{"formula": "rocksalt PbTe", "case": "Pb-on-Te antisite", "xc": "r2SCAN+rVV10 with HSE06 band edges", "(0/+1) defect level above the top of the valence band [eV]": 0.47, "(0/+1) defect level below the bottom of the conduction band [eV]": 0.68, "(-1/0) defect level above the top of the valence band [eV]": 0.47, "(-1/0) defect level below the bottom of the conduction band [eV]": 0.68, "(-2/-1) defect level above the top of the valence band [eV]": 0.49, "(-2/-1) defect level below the bottom of the conduction band [eV]": 0.66}